orthorhombic I in No. 64 by MGGAC → computed direct gap E_g,dir 1.848 eV [experimental value: band gap 1.25 eV]
ScBi3Se4Te2 in No. 8 by HSE06+D3(BJ) → computed direct gap E_g,dir 1.097 eV
GeH2ClI in Pna21, at 8 GPa by r2SCAN0 → computed direct gap E_g,dir 5.121 eV
Cd4HgS3Te2 in No. 8 by DFT-HSE06 → computed direct gap E_g,dir 1.008 eV
KFeAlH6 in No. 149 by DFT (LDA) → computed direct gap E_g,dir 1.022 eV
MgCd2Hg2S5 in No. 160 by DFT-HSE06 → computed direct gap E_g,dir 1.424 eV
ordered Mg0.25Zn0.75Po in No. 215 by DFT-HSE06 → computed direct gap E_g,dir 0.707 eV, hole effective mass (harmonic mean over directions) 0.109 m₀, Voigt–Reuss–Hill shear modulus 16.40 GPa, E_VRH 43.00 GPa, elastic stiffness c11 52.40 GPa, elastic stiffness c12 30.62 GPa
CIF3 in Cmc21, +1.5% biaxial strain in the (010) plane by HSEsol → computed direct gap E_g,dir 4.750 eV